Q: What does r2SCAN+rVV10 give for ZrH2Cl3 (P6_3/mmc)?
A: The visible light transmission (VLT) through a 10 nm film is 98 %, the bandwidth of hyperbolic dispersion is 1.95 eV and the mean imaginary part of the interband dielectric function from 800 to 2500 nm is 0.16.

Q: What does r²SCAN give for LaIrAsO (P4/nmm)?
A: The visible light transmission (VLT) through a 10 nm film is 42 %, the bandwidth of hyperbolic dispersion is 0.46 eV and the mean imaginary part of the interband dielectric function from 800 to 2500 nm is 4.5.

Q: What does r²SCAN give for Ba2LuO4 (I4/mmm)?
A: The visible light transmission (VLT) through a 10 nm film is 96 %, the bandwidth of hyperbolic dispersion is 0.50 eV and the mean imaginary part of the interband dielectric function from 800 to 2500 nm is 4.0.

Q: What does r2SCAN+rVV10 give for the potassium lead chloride KPb2Cl6 (P4_2/mnm)?
A: The visible light transmission (VLT) through a 10 nm film is 87 %, the bandwidth of hyperbolic dispersion is 0.45 eV and the mean imaginary part of the interband dielectric function from 800 to 2500 nm is 1.0.